DFT results

Within HSE, a defect pair of barium at the hafnium position and niobium at the hafnium position (Ba_{Hf}–Nb_{Hf}) in monoclinic HfO₂ (charge -2, spin 1/2, about C1 symmetry, nucleus: O with 1 Nb at 1.92 Å, 1 Hf at 1.98 Å and 1 Ba at 2.37 Å, 1.92 Å from the atom with the most spin) is found to have a ¹⁷O A_iso of 2.79 MHz, an A_dip(¹⁷O) (A∥ = A_iso + 2A_dip) of -1.50 MHz, a ¹⁷O quadrupole coupling constant of 2.75 MHz, a quadrupolar asymmetry parameter η_Q of 0.39, a N↑ − N↓ in the atom's Voronoi cell of 0.006 electrons and a local p-channel spin population (PAW-sphere projection) of -0.009 electrons. A defect pair of magnesium at the aluminum position and silicon at the aluminum position (Mg_{Al}–Si_{Al}) in theta-Al₂O₃ (charge +1, spin 1/2, on the Al site with 4 O at a mean 1.77 Å and the Al site with 6 O at a mean 1.93 Å, about C1 symmetry, nucleus: O with 3 Al at 1.77 to 1.90 Å, 3.09 Å from the atom with the most spin) was studied in PBEsol on HSE06 geometries (remark: HSE06, which gave the structure, may spread the hole too far), where its ¹⁷O A_iso equals -3.19 MHz, its A_dip(¹⁷O) (A∥ = A_iso + 2A_dip) equals -7.72 MHz, its ¹⁷O quadrupole coupling constant equals 1.94 MHz and its N↑ − N↓ in the atom's Voronoi cell equals 0.048 electrons. Manganese at the zirconium position (Mn_{Zr}) in monoclinic ZrO₂ (charge +1, spin 2, about C1 symmetry, nucleus: O with 1 Mn at 2.05 Å and 3 Zr at 2.16 to 2.48 Å, 2.05 Å from the atom with the most spin) was studied in HSE, where its ¹⁷O A_iso equals 0.26 MHz, its A_dip(¹⁷O) (A∥ = A_iso + 2A_dip) equals 1.90 MHz, its ¹⁷O quadrupole coupling constant equals -3.49 MHz, its quadrupolar asymmetry parameter η_Q equals 0.27, its N↑ − N↓ in the atom's Voronoi cell equals -0.009 electrons and its l = 0 projected spin population in the atom's PAW sphere equals -0.001 electrons. A defect pair of nitrogen at the oxygen position and scandium at the hafnium position (N_{O}–Sc_{Hf}) in ordered Hf₀.₅Zr₀.₅O₂ [Pc] (polar orthorhombic phase, Hf and Zr in alternate (001) planes, charge +1, spin 1/2, on the O site with 2 Hf and 1 Zr at a mean 2.11 Å, about C1 symmetry, nucleus: O with 2 Zr at 2.04 to 2.15 Å and 1 Hf at 2.09 Å, 2.58 Å from the atom with the most spin) was studied in r²SCAN on HSE06 geometries (remark: in a test radical the isotropic part was over 25% off the all-electron value), where its ¹⁷O A_iso equals -11.0 MHz and its A_dip(¹⁷O) (A∥ = A_iso + 2A_dip) equals -5.62 MHz.